Simulation summary

r2SCAN+rVV10 gives hexagonal TaB2(10-12)/cubic CaO(100) a shortest distance across of 2.11 Å and an interface dipole of 3.11 eV.